## [Ce(NCS)(H2O)7]²⁺ dissolved in water, dodecahedral, doublet, ligand bound by 1 N; ligand, in any protonation state: thiocyanate
ωB97M-V/SMD//B3LYP-D4 with no outer waters results
Wiberg bond order from Ce to the ligand's N: 0.46
lowest Wiberg bond order from Ce to water: 0.29
highest Wiberg bond order from Ce to water: 0.32